| formula | symmetry | system | functional | remark | result |
|---|---|---|---|---|---|
| pseudomorphic Pt on Mg(0001) | - | - | DFT-PBEsol | the same calculation in r2SCAN+rVV10 missed its lab check on wetting; the program warned about an electronic state | adsorption energy per atom of the first monolayer, free-atom reference (positive = exothermic) 6.25 eV |
| β-Si$_3$N$_4$(0001) functionalized with NH$_2$ at 6.0/nm² and NH at 6.0/nm² | - | band of the bend of NH bonded to two Si (the lower in wavenumber of 2 such; one mode per cell) at the reacting site before the step N-H* + Hf(NEtMe)4 → N-Hf(NEtMe)3* + HNEtMe, supercell cross-section 1.5 nm² | r2SCAN+rVV10 | such values missed their lab check in r2SCAN+rVV10 | harm. freq. 777 cm⁻¹ |
| α-Al$_2$O$_3$ | R$\bar{3}$c | gold at an interstitial site, net spin moment: 0 μB for charge +3, 1 μB for charge +2, metastable defect configuration for charge +2 | DFT-r2SCAN | the same atoms are lower as another defect; this method missed its lab check | trap level E$_t$ − E$_v$ (2+/3+) 1.38 eV; trap depth E$_c$ − E$_t$ (2+/3+) 5.78 eV |
| the gas-phase dissociation NiFCl⁺ → NiCl⁺ + F | - | - | ωB97M-V//ωB97X-D3(BJ) | not checked against measurements; a ground state's spin is unsure | ΔE of dissociation at 0 K 2.14 eV |
| vacuum-separated HfO$_2$ (101) slab containing 6 cation planes and constructed from the tetragonal structure (space group P42/nmc) | - | indexed on a 3.6 × 3.6 × 5.2 Å cell, 1×2 cell, bare, doped with 2 La for Hf and 1 O vacancy per 89 Å² cell, dopants in the middle layers | one-shot HSE06 on r2SCAN+rVV10 orbitals and geometries | not checked against measurements; the doped film is only metastable; the k-mesh can miss a band edge | ionization energy of the surface with the higher vacuum level 7.88 eV; ionization energy of the surface with the lower vacuum level 7.77 eV; higher-vacuum-level-side electron affinity 2.13 eV; χ (surface with lower E$_{vac}$) 2.02 eV; computed band gap (counting any surface states) 5.8 eV |
| bare GaN (10$\bar{1}$0) substrate | - | surface Ga atom (bonded to 3 N, and to O of the adsorbate; level with the adsorbate-free surface's top heavy atom) beside intact adsorbed EtOH, adsorbate coverage of 1.01 per nm² | PBEsol ΔSCF on r2SCAN+rVV10 geometries | its lab check passed, but had no case like this; at best metastable, as a reacted form is lower | ΔE$_B$(Ga 2p3/2) relative to the substrate line 0.27 eV |
| ZB ZnO containing 8.33% calcium (cation basis) | - | 0 GPa, Zn$_{44}$Ca$_4$O$_{48}$ quasirandom supercell, single configuration | DFT (LDA) | not checked against measurements | a 4.536 Å |
| free-standing (101) slab of polar orthorhombic (Pca21) Hf$_{0.5}$Zr$_{0.5}$O$_2$ with 8 cation layers | - | polar axis c, Hf and Zr in alternate planes, in-plane lattice relaxed, with areas as cut, with 1 × (OH⁻ added on the positive face and H⁺ added on the negative face) per 37 Å² cell | r2SCAN on r2SCAN+rVV10 geometries | not checked against measurements; rough, as the bare film leaves this phase | H$_2$O adsorption energy per pair of charges placed on the faces, relative to the clean slab (negative if exothermic) -0.089 eV |
| amorphous HfO2 with 6.7 OH per nm² | - | reaction OH* + ethanedithiol → C2H5S2* + H2O (ethanedithiol = 1,2-ethanedithiol), 1.19 nm² cell | ωB97M-V//r2SCAN+rVV10 | r2SCAN+rVV10 missed its lab check on barriers; a lower path may exist; one patch of a glass that a learned potential made | transition-state energy relative to the adsorbed state 0.71 eV; apparent barrier (transition state vs. separated reactants) -0.50 eV |
| reaction 1/2 TiSi2(s) + SiH2I2(g) → 2 Si(s) + 1/2 TiI4(g) + H2(g) | - | - | rev-vdW-DF2 | this method missed its lab check, putting depositions too far uphill | ΔE$_{elec}$ of reaction -0.34 eV; Gibbs free energy change at 200 °C for gaseous reactants and products each at 1 bar -0.53 eV; Gibbs free energy change at 300 °C for gaseous reactants and products each at 1 bar -0.57 eV; Gibbs free energy change at 400 °C for gaseous reactants and products each at 1 bar -0.60 eV |
| perovskite CaTiO$_3$:Y,Al (1 Y_Ca + 1 Al_Ti per 8 f.u.) | - | single quasirandom supercell, lattice fixed at its zero-stress parameters, P1 symmetry, a ≤ b ≤ c in pseudocubic notation, single-domain state at 0 K | r2SCAN+rVV10 with PBEsol's Born charges and ε∞ | this method missed its lab check; the cell is polar, so this may be a frozen ferroelectric's response; r2SCAN+rVV10 overestimates undoped CaTiO3's permittivity | smallest principal component of the static permittivity tensor 95.4; middle eigenvalue of ε$_{static}$ 118; maximum principal static relative permittivity 146 |
| bare Co(0001) | - | C atom (in C4H9S; bonded to 3 H and C) of reacted BuSH (split into C4H9S (on Co) and H (on Co)), coverage 1.19 per nm² | RPBE ΔSCF on r2SCAN+rVV10 geometries | its lab check passed, but had no case like this; other products may be lower; the hole is probably overscreened in this small cell | C 1s core-level binding energy relative to E$_F$ (calibrated against one experimental peak) 284.60 eV |
| SiH$_3$N(C(CH$_3$)(NCH$_3$))(CH$_3$) on NiSi$_2$(111) with Si termination | - | - | rev-vdW-DF2 | - | ΔE$_{ZPE}$ upon adsorption 0.03 eV; net Bader charge of the adsorbate -0.18 e; ΔΦ (after minus before adsorption) at one adsorbate per 1.15 nm² -1.37 eV; top harmonic vibrational frequency of the adsorbed species 3057 cm⁻¹ |
| zinc-blende SiC | - | interstitial carbon, 3C polytype, charge 0, spin 1, about D2d symmetry, nucleus: Si with 4 C at 1.87 to 1.89 Å, 7.33 Å from the atom with the most spin, mean of 8 alike | r2SCAN on HSE06 geometries | the isotropic part lacks core polarization | isotropic hyperfine constant a(²⁹Si) -4.09 MHz; A$_{dip}$(²⁹Si) (A∥ = A$_{iso}$ + 2A_dip) -0.09 MHz |
| the second transition state in the aqueous cleavage of the In-P bond of In(OH)2(H2O)-PH2 (a cluster model of InP) by water | - | 2 further explicit waters, in pure water, hydrolysis; at this point: In-P breaks | B3LYP-D4/C-PCM | - | In–P distance to the leaving group 3.602 Å; imaginary-mode frequency ν$_i$ (magnitude) 57 cm⁻¹ |
| ZrCl$_4$ over Ir(111) partly covered by a (2×2) O adlayer of one-quarter monolayer in fcc threefold hollows | - | adsorbed without dissociation, 0.98/nm² | rev-vdW-DF2 | - | shortest Zr(adsorbate)-Ir(surface) bond length 2.83 Å |
| hydroxylated (101) surface of α-cristobalite SiO$_2$, 4.9 OH nm⁻², all single silanols | - | reaction O-Hf(C5H5)(NMe2)(OH)* + H2O → O-Hf(C5H5)(OH)2* + HNMe2 (co-reactant's ligand exchange; following O-H* + HfCp(NMe2)3 → O-Hf(C5H5)(NMe2)2* + HNMe2 and then O-Hf(C5H5)(NMe2)2* + H2O → O-Hf(C5H5)(NMe2)(OH)* + HNMe2; the grafted Hf is bonded to one O of the surface), periodic surface cell, 1.63 nm² | r2SCAN+rVV10 | - | zero-point energy correction to the activation energy from the adsorbed state -0.03 eV; ZPE correction to the transition state energy, referenced to the separated reactants 0.10 eV; zero-point energy correction to the adsorption energy before reaction 0.13 eV; zero-point vibrational contribution to the energy of reaction, from isolated reactants to isolated products 0.08 eV |
| amorphous InGaZnO4 | - | O atom (neighbours Ga at 1.93 Å (which has 5 O), Zn at 1.95 Å (4 O), In at 2.13 Å (6 O), Zn at 2.27 Å (5 O); 2.52 Å from the defect) at interstitial H (charge 0; as H on metal; nearest metals Zn at 1.8 Å, Ga at 2.5 Å, Ga at 2.6 Å, Ga at 2.8 Å and Zn at 2.9 Å) | LAK on r2SCAN geometries | a learned potential made the glass; the structure isn't a minimum in HSE06; this form is never the stable one in HSE06 | l = 0 component of the spin population in the atom's PAW augmentation sphere 0.004 electrons; l = 1 projected spin population in the atom's PAW augmentation sphere 0.073 electrons |
| the gas-phase abstraction CuCl + H → Cu + HCl | - | - | ωB97X-D3(BJ) | - | entropy change from separated reactants to the transition state on the doublet potential energy surface at 298 K and 1 bar -83.6 J/(mol K); zero-point energy correction to the activation enthalpy from separated reactants (doublet pathway) 7.6 kJ/mol |
| layer of surface-bound NH$_3$ on a (110) slab of tetragonal MoSi$_2$ terminated by both Mo and Si atoms | - | cell cross-section 1.25 nm^2 | harmonic free energies on RPBE//rev-vdW-DF2 | not checked against measurements; rough, and ignores reactions | equilibrium coverage at 200 °C and 10 Pa NH$_3$ 0.0 per nm²; equilibrium coverage at 300 °C and 10 Pa NH$_3$ 0.0 per nm²; equilibrium coverage at 400 °C and 10 Pa NH$_3$ 0.0 per nm² |
| polar orthorhombic (Pca21) HfO2 with Pb on 6.25% of the cation sites and compensating vacancies on 3.12% of the O sites | - | stress-free, one quasi-random Hf30Pb2O62 cell, uniform polarization reversal through the tetragonal structure | r2SCAN+rVV10 | the tetragonal structure is distorted | V/N$_{cation}$ at the transition state 33.77 Å3; computed band gap (at the transition state) 3.4 eV |
| gas-phase abstraction Cu(iPr-amd) + OH → Cu(CH3CH(CH3)NC(CH2)NCH(CH3)CH3) + H2O | - | iPr-amd: N,N'-diisopropylacetamidinate | transition-state theory with Eckart tunneling on ωB97M-V//ωB97X-D3(BJ) | not checked against measurements; overstated, as the saddle lies below the reactants; the pair may be trapped as a complex | common logarithm of the high-pressure limiting rate coefficient in cm³ molecule⁻¹ s⁻¹ at 100 °C -9.3; common logarithm of the high-pressure limiting rate coefficient in cm³ molecule⁻¹ s⁻¹ at 200 °C -9.3; common logarithm of the high-pressure limiting rate coefficient in cm³ molecule⁻¹ s⁻¹ at 300 °C -9.7; common logarithm of the high-pressure limiting rate coefficient in cm³ molecule⁻¹ s⁻¹ at 400 °C -10.1 |
| an isolated pair of neutral Co and Pt atoms | - | lowest electronic state found, relative to the separate atoms | scalar-relativistic Hartree-Fock | not checked against measurements | potential energy of interaction with the atoms 0.35 Å apart 7511.6 eV; potential energy of interaction with the atoms 0.4 Å apart 5080.8 eV; potential energy of interaction with the atoms 0.45 Å apart 3561.6 eV; potential energy of interaction with the atoms 0.5 Å apart 2564.5 eV; potential energy of interaction with the atoms 0.6 Å apart 1372.8 eV; potential energy of interaction with the atoms 0.7 Å apart 745.5 eV |
| Mo interstitial in a-HfSiO$_4$ | - | charge state +4, ground-state site in each structural model, averaged over models | DFT-r2SCAN | a learned potential made the glass | Bader partial charge of molybdenum 2.28 e; net magnetic moment (spin) 2 μB |
| a-In–Ga–Zn–O with cation ratio In:Ga:Zn = 1:2:1 | - | O atom (bonded to 1 In and 2 Ga; 3.50 Å from the defect) at an O vacancy holding one H (charge +1; as H on metal; the missing O was bonded to 1 Ga and 3 Zn; nearest metals Zn at 1.7 Å, Zn at 1.9 Å, Zn at 2.1 Å, Ga at 2.7 Å and In at 3.5 Å) | LAK on r2SCAN geometries | such values missed their lab check; a learned potential made the glass | C_Q(¹⁷O) 5.77 MHz |
| a-In–Ga–Zn–O with cation ratio In:Ga:Zn = 1:3:2 | - | In atom (bonded to 6 O; 3.88 Å from the defect) at an O vacancy holding one H (charge +1; as H on metal; the missing O was bonded to 1 Ga and 3 Zn; nearest metals Ga at 1.7 Å, Zn at 2.1 Å, Zn at 2.1 Å, Zn at 2.3 Å and Ga at 3.0 Å) | DFT-r2SCAN | such values missed their lab check, which had only other elements; a learned potential made the glass | QCC C_Q for In-115 283 MHz; asymmetry parameter of the nuclear quadrupole interaction 0.86 |
| silicon (100)-(2×1) with a single chlorine on each dimer atom | - | etch step (*Ge)(*Si)(*SiCl)SiCl → the surface without it + SiCl2(g) (SiCl2 leaving, with its neighbour's Cl; Ge in place of one of the site's Si neighbours), 1.18 nm^2 surface supercell | RPBE//r2SCAN+rVV10 | not checked against measurements; for the first to leave a perfect terrace | energy change of the surface reaction up to the adsorbed products, without desorption 4.21 eV |
| isolated system of one neutral argon atom and one neutral palladium atom | - | lowest electronic state found, relative to the separated-atom limit | scalar-relativistic ωB97M-V | not checked against measurements | potential energy of interaction with the atoms 0.6 Å apart 862.3 eV; potential energy of interaction with the atoms 0.7 Å apart 519.0 eV; potential energy of interaction with the atoms 0.8 Å apart 306.4 eV; potential energy of interaction with the atoms 0.9 Å apart 184.4 eV; potential energy of interaction with the atoms 1 Å apart 114.7 eV; potential energy of interaction with the atoms 1.1 Å apart 73.56 eV |
| gas-phase reaction GeMe3(NEtMe) → GeMe2(NEtMe) + Me | - | - | a collision-limit estimate on PBE0-D3(BJ) | not checked against measurements | upper bound on log10(k∞/s⁻¹) at 200 °C -15.7; upper bound on log10(k∞/s⁻¹) at 300 °C -9.8; upper bound on log10(k∞/s⁻¹) at 400 °C -5.6 |
| net deposition reaction MoCl$_5$ (g) + 5⁄2 CH$_3$CH(CH$_3$)OH (g) -> Mo (s) + 5⁄2 CH$_3$C(CH$_3$)O (g) + 5 HCl (g) | - | - | RPBE//rev-vdW-DF2 | this method missed its lab check, putting depositions too far uphill | ΔE$_{elec}$ of reaction 1.96 eV; Gibbs free energy change at 200 °C for gaseous reactants and products each at 1 bar -1.40 eV; Gibbs free energy change at 300 °C for gaseous reactants and products each at 1 bar -1.98 eV; Gibbs free energy change at 400 °C for gaseous reactants and products each at 1 bar -2.55 eV |
| solid Sn2(NEt2)2(Me)4Cl2 | - | C2/c phase, molecular solid, 4 formula units in each primitive cell | rev-vdW-DF2 | - | closest approach of tin and carbon atoms in different molecules 4.13 Å |
| reaction AlH3(N(CH3)3)(g) → AlN(s) + 3 CH4(g) | - | - | RPBE//rev-vdW-DF2 | this method missed its lab check, putting depositions too far uphill | ΔE$_{elec}$ of reaction -4.98 eV; Gibbs free energy change at 200 °C for gaseous reactants and products each at 1 bar -6.09 eV; Gibbs free energy change at 300 °C for gaseous reactants and products each at 1 bar -6.32 eV; Gibbs free energy change at 400 °C for gaseous reactants and products each at 1 bar -6.55 eV |